DFT results

Formula	Space group	Case	Functional	Density of states within about 0.2 eV of the Fermi level [states/eV per atom]	Energy relative to the unstrained cell [meV/atom]	Mean in-plane stress, positive in tension [GPa]
tetragonal La3Zn2Ga	P4/mmm, no. 123	-1.5% (100) biaxial strain	r2SCAN+SOC	1.033	2.432	-0.981